intermetallic Ti3PtAl4 (space group Pm), same cell size and shape as Ti3PtSi4
functional: LDA
near-Fermi-level density of states (DOS, window half-width ≈ 0.2 eV): 0.558 states/eV per atom